Computed values

We ran r2SCAN+U on CrF$_6$FeIn [#5] and found that its principal component of the electric field gradient at the iron site is 18.9 ×10²¹ V/m², its asymmetry parameter η of the Fe EFG tensor is 0.36, its principal component of the electric field gradient at the indium site is -2.62 ×10²¹ V/m², its asymmetry parameter η of the In EFG tensor is 0.22, its magnitude of the In quadrupole coupling constant is 49.0 MHz and its position of the highest-frequency peak in the indium NQR spectrum is 8.13 MHz.
We ran r2SCAN+rVV10 on InPbRbTe$_3$ [#63] and found that its principal component of the electric field gradient at the rubidium site is 0.81 ×10²¹ V/m², its asymmetry parameter η of the Rb EFG tensor is 0.67, its magnitude of the Rb quadrupole coupling constant is 2.63 MHz, its position of the highest-frequency peak in the rubidium NQR spectrum is 1.41 MHz, its principal component of the electric field gradient at the lead site is 11.0 ×10²¹ V/m² and its asymmetry parameter η of the Pb EFG tensor is 0.12.
When BaIn$_2$Rh [#63] is calculated with r2SCAN, the principal component of the electric field gradient at the indium site is 10.2 ×10²¹ V/m², the asymmetry parameter η of the In EFG tensor is 0.05, the magnitude of the In quadrupole coupling constant is 190 MHz and the position of the highest-frequency peak in the indium NQR spectrum is 31.7 MHz.
When Au3Al [C2/m] is calculated with r2SCAN, the principal component of the electric field gradient at the aluminum site is 1.14 ×10²¹ V/m², the asymmetry parameter η of the Al EFG tensor is 0.45, the magnitude of the Al quadrupole coupling constant is 4.04 MHz and the position of the highest-frequency peak in the aluminum NQR spectrum is 1.17 MHz.